Simulation summary

Q: What does r2SCAN give for Pt$_{2}$Zr$_{2}$Ge (P4/mbm, #127)?
A: The Zr 4d orbital occupancy per atom is 2.9, the zirconium 4d band centre (filled states only, Fermi level at zero) is -3.15 eV, the Pt 5d orbital occupancy per atom is 8.9, the platinum 5d band centre (filled states only, Fermi level at zero) is -4.23 eV, the Ge 4s orbital occupancy per atom is 1.5 and the germanium 4s band centre (filled states only, Fermi level at zero) is -8.78 eV.

Q: What does r2SCAN give for marcasite-type iron diphosphide?
A: The Fe 3d orbital occupancy per atom is 7.0, the Fe 3d-band center vs. VBM (occupied states) is -1.63 eV, the P 3p orbital occupancy per atom is 3.4 and the P 3p-band center vs. VBM (occupied states) is -3.86 eV.

Q: What does r2SCAN give for AlNbNi$_{2}$ (P6$_{3}$/mmc, #194)?
A: The Ni 3d orbital occupancy per atom is 8.8, the nickel 3d band centre (filled states only, Fermi level at zero) is -2.55 eV, the Nb 4d orbital occupancy per atom is 4.3, the niobium 4d band centre (filled states only, Fermi level at zero) is -2.81 eV, the Al 3p orbital occupancy per atom is 2.5 and the aluminum 3p band centre (filled states only, Fermi level at zero) is -3.42 eV.

Task: estimate the r2SCAN result for Rh$_{8}$Y$_{3}$Ca (R3m, #160).
Answer: Y 4d orbital occupancy per atom 2.0, yttrium 4d band centre (filled states only, Fermi level at zero) -2.51 eV, Rh 4d orbital occupancy per atom 8.3 and rhodium 4d band centre (filled states only, Fermi level at zero) -2.47 eV